Simulation summary

NaV2Br6 [C2/m] | r2SCAN+U+rVV10 | net moment 0.56 μB per atom